- CaLaSi2, (001) film, about 13 Å thick (on the ordered crystal's own axes), with Ge for the outermost Si: OFR2 D(E) averaged from about 0.2 eV below to about 0.2 eV above E$_F$ 0.465 states/eV per atom
- Pd$_2$CrO$_6$, ultrathin sheet: HSEsol calculated energy gap between occupied and unoccupied states 1.426 eV, largest single-site spin moment (m$_{max}$) 2.032 μB
- SiO2 (Im-3m), Ag substituting for Si, 1 in 8: PBEsol+SOC net magnetic moment of the simulation cell (spin only) 1.005 μB, largest single-site spin moment (m$_{max}$) 0.320 μB, magnitude of the largest atomic orbital magnetic moment 0.059 μB
- InAg$_3$ (100) (I4/mmm, No. 139), 4.2 Å thick film: v2-sregTM (remark: doubtful) D(E) averaged from about 0.2 eV below to about 0.2 eV above E$_F$ 0.312 states/eV per atom